Computed values

Task: estimate the HSE06 hybrid DFT result for fluorine occupying one sulfur site in a single layer of 2H-MoS2 in vacuum with both in-plane lattice constants expanded by 2% (remark: such sites, shapes and spins missed their lab check).
Answer: distance from the F atom to its nearest neighbour, Mo (charge -1) 2.17 Å and Bader charge of the F atom (charge -1) -0.75 e